r²SCAN+rVV10 and HSE06 predicts that MgMnSe₂ (P4̄m2, no. 115) has a largest longitudinal e of 0.21 C/m², a largest longitudinal d of 4.8 pC/N, a largest shear d of 8.8 pC/N, a size of hydrostatic d of 0.0 pC/N, a largest longitudinal g of 73.2 mV m/N and a largest thickness coupling k2 of 0.9 %.

r²SCAN+rVV10 and r²SCAN predicts that Cu2CrSe4 (I-42m) has a largest longitudinal e of 0.05 C/m², a largest longitudinal d of 2.5 pC/N, a largest shear d of 8.0 pC/N, a size of hydrostatic d of 0.0 pC/N, a largest longitudinal g of 24.0 mV m/N and a largest thickness coupling k2 of 0.0 %.